{"formula": "α-cristobalite SiO2(101) with 4.9 single silanols per nm²", "case": "surface O atom (bonded to Si, and to Sn of the adsorbate; 0.4 Å below the adsorbate-free surface's top heavy atom) beside the adsorbed product of the step Sn-O-H* + HfCl4 → Sn-O-HfCl3* + HCl (earlier: SnCl4 binds at O-H and loses Cl as HCl, then H2O replaces the grafted group's Cl with OH, releasing HCl (three times)), coverage 0.61 per nm²", "xc": "r²SCAN ΔSCF on r²SCAN+rVV10 geometries", "remark": "its lab check passed, but had no case like this; the product may have lower forms", "binding energy Eb of the oxygen 1s level with respect to the vacuum level of the surface without adsorbates (calibrated to one measured line) [eV]": 537.49, "O 1s BE shift from the substrate signal [eV]": -0.48, "ΔBE_initial(O 1s) vs. substrate peak [eV]": 0.11, "O 1s core-level shift from the substrate line (final-state part only) [eV]": -0.59}